Simulation summary

| Formula | Space group | Functional | Remark | Result |
|---|---|---|---|---|
| Tl2SBr3Cl3 | Fmm2 | PET-OMAD-S (machine-learned potential) | - | Γ-point frequency of the computational cell's topmost phonon branch 325.9 cm^-1 |
| SrCaPtAg | C2 | SevenNet-0 (machine-learned potential) | - | Γ-point frequency of the computational cell's topmost phonon branch 164.0 cm^-1 |
| GaInB3As5 | Cm | GGA-PBEsol | - | Γ-point frequency of the computational cell's topmost phonon branch 636.1 cm^-1; ΔH_mix relative to GaB4As5 (Cm) and GaIn4As5 (Cm) 110.8 meV per atom |
| CaSb2TiO6 | R3 | r2SCAN meta-GGA | - | Γ-point frequency of the computational cell's topmost phonon branch 722.8 cm^-1 |
| SrCaAuSb | I-4m2 | DFT-LDA | - | Γ-point frequency of the computational cell's topmost phonon branch 199.1 cm^-1; ΔH_mix relative to Sr2AuSb (Fm-3m) and Ca2AuSb (Fm-3m) 16.93 meV per atom |
| GeO (germanium(II) oxide) | P2_1/m | r²SCAN+rVV10 | - | Γ-point frequency of the computational cell's topmost phonon branch 510.7 cm^-1 |
| NbAuZn2 | Cmmm | MACE-MPA-0 (machine-learned potential) | doubtful: it relaxed to a cell whose proportions differ from the given one's by over 8% | Γ-point frequency of the computational cell's topmost phonon branch 200.8 cm^-1 |
| Ba2ZrTiO6 | Fm-3m | r²SCAN+D3(BJ)-ATM | - | Γ-point frequency of the computational cell's topmost phonon branch 787.4 cm^-1 |
| KRbCdSnCl6 | R3 | PET-OMAD-S (machine-learned potential) | - | Γ-point frequency of the computational cell's topmost phonon branch 254.6 cm^-1 |
| Ta3S | Pm-3n | SevenNet-l3i5 (machine-learned potential) | - | Γ-point frequency of the computational cell's topmost phonon branch 197.7 cm^-1 |
| BaCd3O4 | Cmmm | HISS | - | Γ-point frequency of the computational cell's topmost phonon branch 585.2 cm^-1 |
| Cd3Te2Se | Cm | HSE06 hybrid DFT | - | Γ-point frequency of the computational cell's topmost phonon branch 174.2 cm^-1; ΔH_mix relative to CdSe (R3m) and CdTe (R3m) 13.29 meV per atom |
| Te4As3PCl4 | P3m1 | rVV10 | - | Γ-point frequency of the computational cell's topmost phonon branch 273.4 cm^-1; ΔH_mix relative to TeAsCl (P3m1) and TePCl (P3m1) -1.861 meV per atom |
| AlIn3Se8 | Cm | rVV10 | - | Γ-point frequency of the computational cell's topmost phonon branch 287.5 cm^-1 |
| ZnCd3At8 | P-3m1 | HSE06+D3 | - | Γ-point frequency of the computational cell's topmost phonon branch 127.5 cm^-1; ΔH_mix relative to CdAt2 (P-3m1) and ZnAt2 (P-3m1) 4.804 meV per atom |
| CdGa2SiO6 | R3 | r2SCAN meta-GGA | - | Γ-point frequency of the computational cell's topmost phonon branch 755.3 cm^-1 |